Task: estimate the hybrid DFT (HSE06) result for Hf on Al's site next to Mg on Al's site in α-Al2O3 [R-3c] (charge +1, spin 1/2, about C1 symmetry, nucleus: O with 4 Al at 1.89 to 2.07 Å, 2.37 Å from the atom with the most spin).
Answer: isotropic hyperfine parameter a for ¹⁷O -37.9 MHz, ¹⁷O anisotropic hfi parameter (A∥ − a)/2 -49.8 MHz, e²qQ/h for ¹⁷O -3.53 MHz, nuclear quadrupole coupling asymmetry η 0.40, local spin population from Voronoi analysis 0.296 electrons and local s-channel spin population (PAW-sphere projection) 0.007 electrons